Calculated properties

A surface Cu atom (bonded to 9 Cu, and to C of the adsorbate; level with the adsorbate-free surface's top heavy atom; one of 3 alike) beside intact adsorbed CN on bare (111)-oriented copper surface (surface coverage 1.14 nm⁻²) was studied in r2SCAN on r2SCAN+rVV10 geometries, where its net Bader charge of the copper atom in the ground state equals 0.14 e, its q_Bader(Cu) with the core hole (hole charge included) equals 0.62 e and its difference between the highest and lowest initial-state Cu 2p3/2 shifts of like atoms equals 0.14 eV.